Simulation summary

## NbVNi (Imma)
r²SCAN results
formation enthalpy: -0.14 eV/atom

## SrAlIrO$_{6}$ (P312)
r²SCAN results
formation enthalpy: -1.95 eV/atom

## MgCuIn2 (P4mm)
r²SCAN results
formation enthalpy: 0.00 eV/atom

## Ca$_{2}$La$_{3}$Ir$_{2}$ (C2/m)
r²SCAN results
formation enthalpy: -0.52 eV/atom

## ZnHf$_{4}$N$_{2}$S (P$\bar{6}$m2)
r²SCAN results
formation enthalpy: -1.36 eV/atom

## Rb$_{2}$KTlCl$_{6}$ (P2$_{1}$/c)
r2SCAN+rVV10 results
formation enthalpy: -1.80 eV/atom

## double perovskite Sr$_{2}$YbRuO$_{6}$
r²SCAN results
formation enthalpy: -2.64 eV/atom

## CeEu$_{2}$Si$_{4}$ (Immm)
r²SCAN results
formation enthalpy: -0.69 eV/atom